* Sr3Bi2O (space group Cmcm): SevenNet-0 (machine-learned potential) (remark: without LO-TO splitting) top zone-centre optical mode 335 cm^-1